DFT results

The reaction O-H* + O-Pd(acac)* → (O)2Pd* + Hacac (later ligand exchange; following O-H* + Pd(acac)2 → O-Pd(acac)* + Hacac; the grafted Pd is bonded to one O and one OH of the surface) on amorphous SiO2 with a surface OH density of 4.1 nm⁻² (A_cell = 1.45 nm²) was studied in HSE06-D3(BJ)//r2SCAN+rVV10 (remark: not checked against measurements; may be largely strain; one patch of a glass that a learned potential made), where its desorption energy of the gaseous product equals 2.67 eV.